First-principles data

With r2SCAN, we obtain for the (110) TaCoAl2 surface (P4/mmm, #123) (12.0 Å thin film) a mean NN distance of 2.523 Å, a slab thickness d between the centres of the outermost atoms of 10.16 Å and a smallest interatomic separation of 2.432 Å.
With r2SCAN, we obtain for the (010) Ag2Pd3Sn surface (C2/m, #12) (8.3 Å thin film) a mean NN distance of 2.740 Å, a slab thickness d between the centres of the outermost atoms of 6.516 Å and a smallest interatomic separation of 2.672 Å.
Calculations on the (001) ZnO surface (Pbca, #61) (8.4 Å thin film) with HSE06 yield a mean NN distance of 1.888 Å, a slab thickness d between the centres of the outermost atoms of 6.722 Å and a smallest interatomic separation of 1.858 Å.
With r2SCAN, we obtain for the (11-20) MoRu2Co surface (P-6m2, #187) (4.0 Å thin film) a mean NN distance of 2.474 Å, a slab thickness d between the centres of the outermost atoms of 2.642 Å and a smallest interatomic separation of 2.228 Å.
With r2SCAN, we obtain for the (11-20) MgYPd4Sn2 surface (R-3m, #166) (9.2 Å thin film) a mean NN distance of 2.740 Å, a slab thickness d between the centres of the outermost atoms of 7.127 Å and a smallest interatomic separation of 2.680 Å.
Calculations on a 2D sheet of HgTeCl (P-1, #2) (2 monolayers) with r2SCAN+D3(BJ) yield a mean NN distance of 2.626 Å, a thickness t measured between outermost atomic centres of 8.984 Å and an average layer spacing d_avg of 5.739 Å.
With PBEsol, we obtain for the (11-20) Ru2RhCoAl4 surface (R3m, #160) (6.2 Å thin film) a mean NN distance of 2.503 Å, a slab thickness d between the centres of the outermost atoms of 4.204 Å and a smallest interatomic separation of 2.441 Å.
With r2SCAN, we obtain for the (001) Ag4Al7 surface (C2/m, #12) (13.1 Å thin film) a mean NN distance of 2.785 Å, a slab thickness d between the centres of the outermost atoms of 12.69 Å and a smallest interatomic separation of 2.758 Å.